We ran optB86b-vdW on a (100)-oriented ferroelectric orthorhombic HfO2 surface (10.4 Å film) and found that its electron affinity is 3.23 eV. Experimentally, HfO2 (phase not stated) has an electron affinity of 2.7 eV.